DFT results

tetragonal TaCu₂ (I4/mmm, No. 139) by optPBE-vdW → energy of formation 0.11 eV/atom
orthorhombic BaSrCdF₆ (Imm2, No. 44) by PET-MAD-S 1.6 (machine-learned potential) → energy of formation -3.63 eV/atom
orthorhombic Sn₂S₃Se (Imm2, No. 44) by SCAN (remark: doubtful: it includes the strain energy of another functional's geometry) → energy of formation -0.44 eV/atom
tetragonal Li₂TlPO₄ (I4̄2m, No. 121) by SevenNet-0 (machine-learned potential) → energy of formation -2.04 eV/atom
Hf2SnS4Se2 (P-3m1) by MACE-MPA-0+D3(BJ) (machine-learned potential) → energy of formation -1.25 eV/atom
AgHg2AlS4 (I-42m) by PET-MAD-S 1.6 (machine-learned potential) → energy of formation -0.58 eV/atom
Sc3PdAg2 (P4/mmm) by DFT-PBEsol → energy of formation -0.50 eV/atom
ZrCoZn (Cmcm) by DFT (r2SCAN) → energy of formation -0.31 eV/atom
rhombohedral K₂BaMo₂O₈ (R3̄m, No. 166) by TPSS (remark: doubtful: it includes the strain energy of another functional's geometry) → energy of formation -2.28 eV/atom
hexagonal Mg₇Sn (P6̄m2, No. 187) by BEEF-vdW → energy of formation -0.03 eV/atom
rhombohedral CdGePAs (R3m, No. 160) by hybrid DFT (HSE06) (remark: doubtful: it includes the strain energy of another functional's geometry) → energy of formation -0.05 eV/atom
tetragonal Ga₃P₂As (I4̄m2, No. 119) by SCAN+rVV10 → energy of formation -0.41 eV/atom
rhombohedral Pt₃SeS₅ (R3, No. 146) by optB88-vdW → energy of formation -0.51 eV/atom
tetragonal LaTi₂Si₂C (P4/mmm, No. 123) by LAK (remark: doubtful: it includes the strain energy of another functional's geometry) → energy of formation -0.79 eV/atom
tetragonal Mn₄AlIn₃ (I4/mmm, No. 139) by DFT (r2SCAN) → energy of formation -0.03 eV/atom
Mg2GaSi (Amm2) by SevenNet-l3i5 (machine-learned potential) → energy of formation -0.05 eV/atom